DFT results

* trigonal HgAsP(11-20) surface (space group #156), film thickness 10.5 Å: LDA density of states N(E) averaged over approximately EF ± 0.2 eV 0.157 states/eV per atom
* MgSc2Au2 (space group P4/mbm), (100) surface, 11.5 Å film: MS-B86bl (remark: doubtful: the cells may differ in a second way, such as a distortion that only some of them made, so their differences needn't come from the stated change) density of states N(E) averaged over approximately EF ± 0.2 eV 0.710 states/eV per atom
* orthorhombic CaPdAs2 (space group #63): optB88-vdW density of states N(E) averaged over approximately EF ± 0.2 eV 0.351 states/eV per atom
* tetragonal ordered CdSe0.5Te0.5(100) surface (space group #129), film thickness 6.2 Å: SCAN+rVV10 density of states N(E) averaged over approximately EF ± 0.2 eV 0.307 states/eV per atom
* tantalum dihydride, slab model of the (111) surface, t ≈ 10 Å, outermost H atoms replaced with Cl: PBEsol density of states N(E) averaged over approximately EF ± 0.2 eV 0.393 states/eV per atom
* tetragonal ZrPdAg(110) surface (space group #107), film thickness 4.9 Å: rev-vdW-DF2 density of states N(E) averaged over approximately EF ± 0.2 eV 0.837 states/eV per atom
* Ti4Fe5Ga (space group P4/mmm): r2SCAN density of states N(E) averaged over approximately EF ± 0.2 eV 0.297 states/eV per atom
* Mg2Y3Sc (space group P4/mmm), (101) surface, 7.0 Å film: PBEsol density of states N(E) averaged over approximately EF ± 0.2 eV 1.570 states/eV per atom